Calculated properties

Compound & Space group & System & Theory & Remark & Result \\
\hline
reaction NH₃* + O* → NH₂* + OH* on Mo/Si-terminated tetragonal MoSi₂(110) & - & - & harmonic transition-state theory on optB88-vdW//rev-vdW-DF2 & the same calculation in rev-vdW-DF2 missed its lab check on barriers & log10 k_fwd (s⁻¹ per site, unit coverages) at 200 °C 2.1; log10 k_fwd (s⁻¹ per site, unit coverages) at 300 °C 3.7; log10 k_fwd (s⁻¹ per site, unit coverages) at 400 °C 4.9; log10 of the site-normalized backward rate constant in s⁻¹ at unit coverages, 300 °C 9.1 \\
RuF₅ adsorbed on F-precovered Ru(0001) with 11.8 F atoms per nm² & - & slab area 1.02 × 10⁻¹⁴ cm² per cell & optB88-vdW//rev-vdW-DF2 & the same calculation in rev-vdW-DF2 missed its lab check on clean surfaces; an adsorbed state may be short-lived & E_ads (negative if bound) -0.33 eV; change in adsorption energy relative to the clean surface (positive = weaker binding) 4.18 eV \\
P42/nmc tetragonal ZrO₂ containing 3.12% calcium and 3.12% tungsten on the metal sites & - & relaxed lattice parameters and positions (zero stress), one Zr₃₀CaWO₆₄ SQS, no configurational averaging & DFT-HSE06 & the same calculation in r2SCAN+rVV10 missed its lab check & mean strain-clamped static permittivity, electronic plus ionic 58.8; lowest principal static dielectric constant at constant strain 20.3; ε2^S (static, ε1^S ≤ ε2^S ≤ ε3^S, principal values) 58.8; maximum principal static dielectric constant, strain-clamped 97.3 \\
Rh (rhodium) & No. 225 & cleavage along a (111) plane decorated with O interstitials, 1 O per 4 primitive in-plane unit cells (planar density 4.0 × 10¹⁴ cm⁻²), electrically neutral cell, fracture plane between layers initially 2.19 Å apart & DFT-r2SCAN & r2SCAN probably overstates the clean faces' magnetism & traction at a rigid opening displacement of 0.25 Å 24.5 GPa; traction at a rigid opening displacement of 0.38 Å 26.5 GPa; traction at a rigid opening displacement of 0.45 Å 26.2 GPa; traction at a rigid opening displacement of 0.65 Å 22.8 GPa; traction at a rigid opening displacement of 0.9 Å 17.2 GPa; traction at a rigid opening displacement of 1.4 Å 8.19 GPa \\
WCl5 adsorbed on bare monoclinic HfO2(001) & - & coverage 0.95 per nm², intact & r2SCAN+rVV10 & the surface is metastable, as it has a lower form; at best metastable, as a reacted form is lower in r2SCAN+rVV10 & net charge of the adsorbed species by Bader partitioning -0.37 e; adsorbate-induced shift of the vacuum level 0.13 eV; absolute value of the Hirshfeld magnetic moment on the adsorbate 1.00 μ_B \\
pristine TiO₂-terminated (001) facet of SrTiO₃ in its tetragonal phase & - & etch step CH2F2(g) → CH2F (on 1 O and 1 Ti) + F (on 1 Ti) (CH2F2 breaking its C-F bond), periodic surface cell, 1.21 nm² in area & transition-state theory on HSE06-D3(BJ)//r2SCAN+rVV10 & not checked against measurements & log10 of the pseudo-first-order rate constant in s⁻¹ per free site, from the gas at 1 Torr and 25 °C -15.2; log10 of the pseudo-first-order rate constant in s⁻¹ per free site, from the gas at 1 Torr and 250 °C -8.3; log10 of the pseudo-first-order rate constant in s⁻¹ per free site, from the gas at 1 Torr and 600 °C -4.3; log10 k_ads→TS (s⁻¹) at 25 °C, adsorbed state as reactant -12.1; log10 k_ads→TS (s⁻¹) at 250 °C, adsorbed state as reactant -1.6; log10 k_ads→TS (s⁻¹) at 600 °C, adsorbed state as reactant 4.1 \\
beta-gallium oxide & - & (Fe_Ga–Be_Ga) defect complex, lowest-energy configuration for each charge state & DFT-HSE06 & the supercell may bias an open shell's anisotropy; not checked against measurements & lowest principal value of the force dipole tensor at defect charge q = -1, Fermi level at the top of the valence band (positive when it dilates the crystal) -7.7 eV; intermediate principal component of the defect elastic dipole in charge state -1, Fermi energy at the valence-band maximum, positive for a defect that expands the host -6.9 eV; largest principal elastic dipole component, q = -1, Fermi level referenced to and set at the VBM (positive sign for lattice dilation) -4.9 eV \\
α-cristobalite SiO2(101) with 4.9 single silanols per nm² & - & C atom (in C9H24N3O3Zr; bonded to 3 H and N; one of 3 alike) of the adsorbed product of the step O-Zr(NEtMe)3* + O3 → O-Zr(NEtMe)2(NMeCHMe-OOOH)* (earlier: Zr(NEtMe)4 binds at O-H and loses NEtMe as HNEtMe), coverage 0.61 per nm² & r2SCAN ΔSCF on r2SCAN+rVV10 geometries & its lab check passed, but had no case like this; the product may have lower forms & C 1s binding energy (referenced to the vacuum level of the adsorbate-free surface, calibrated to one measured line) 290.70 eV \\
monoclinic zirconia & - & Ba_Zr, charge -1, spin 1/2, about C1 symmetry, nucleus: Zr with 7 O at 2.02 to 2.35 Å, 2.14 Å from the atom with the most spin & DFT-HSE06 & this charge is never the stable one & e²qQ/h (⁹¹Zr) -25.9 MHz; asymmetry parameter of the electric-field-gradient (EFG) tensor 0.18; site spin magnetisation (Voronoi-cell integration) 0.003 electrons; PAW-sphere p spin population of the atom 0.001 electrons; d-projected spin magnetization within the atom's PAW sphere 0.001 electrons \\
Ga vacancy near the interface of SiO₂ on the polar faces of Al₀.₂₅Ga₀.₇₅N & - & 3.9 Å deep in Al₀.₂₅Ga₀.₇₅N from interface 2, the N-polar (0001̄) face of Al₀.₂₅Ga₀.₇₅N in contact with SiO₂, 4-fold N coordinated & TASK & one site in one model; the defect moves or rebonds away from this site; a broken-symmetry spin state; the same calculation in HSE06 missed its lab check & effective U for charge state +1 -0.66 eV \\
AlH(CH₃)₂ adsorbed at Al/Ni-terminated NiAl(110) with 1.2 nm⁻² of pre-adsorbed iPr-amd & - & 1.64 nm² cell, iPr-amd: N,N'-diisopropylacetamidinate & optB88-vdW//rev-vdW-DF2 & the same calculation in rev-vdW-DF2 missed its lab check on clean surfaces & E_ads (negative if bound) -1.77 eV \\
ligand-exchange pathway from WHCl₅ + BH₃ to WH₂Cl₄ + BH₂Cl in the gas phase & - & - & transition-state theory with Eckart tunneling on ωB97M-V//ωB97X-D3(BJ) (ωB97X-V for some structures) & not checked against measurements; in ωB97M-V at 300 °C it's limited by collisions, so only an upper bound; overstated, as the saddle lies below the reactants; another path may be far faster & log10(k∞/k_coll) at 100 °C 0.0; log10(k∞/k_coll) at 200 °C 0.0; log10(k∞/k_coll) at 300 °C 0.0; log10(k∞/k_coll) at 400 °C -0.2 \\
the reactant complex of the gas-phase abstraction MoO2(acac)2 + CH3 → MoO2(CH3C(O)CHC(CH2)O)(acac) + CH4 & - & doublet; acac: acetylacetonate & ωB97X-D3(BJ) & - & entropy relative to the separated reactants at 298 K and 1 bar -99.2 J/(mol K); total Hirshfeld charge of the reactant 1 fragment 0.00 e; sum of atomic spin populations over the first reactant 0.03 \\
ordered Hf₀.₅Zr₀.₅O₂ & No. 7 & (Hᵢ–Ta_Hf) defect complex, N↑ − N↓ equivalent to 0 μB at q = -2 and 1 μB at q = -3 & DFT-r2SCAN & the host also self-traps holes; such values missed their lab check & luminescence band width at 0 K for capture of a hole by the defect with charge -3 0.46 eV \\
α-alumina & - & (V_O–Ge_Al) defect complex, spin-polarized, total moment 0 μB at charge state +3 and 1 μB at charge state +2, not the lowest-energy structure but a metastable one at charge state +3 & DD-r2SCAN & one charge is never the lowest (negative U); the pair isn't bound at some charges; such values missed their lab check & vertical emission energy for radiative electron capture at charge state +3 4.96 eV; vertical electron photoionization energy of the defect in charge state +2 8.64 eV; vertical optical emission energy, defect to valence band, charge +2 before capture 1.51 eV; vertical photoionisation energy for hole release from charge state +3 5.19 eV \\
zinc-blende boron nitride & - & Moᵢ, charge-neutral & HSE06 (partly with r2SCAN force constants) + T-matrix and Boltzmann transport & the same calculation in r2SCAN missed its lab check; from a small supercell, whose images affect the defect strongly & defect concentration at which κ_latt(300 K) is 10% below its defect-free value 1e+18 cm^-3; defect concentration at which κ_latt(300 K) is 50% below its defect-free value 1.5e+19 cm^-3 \\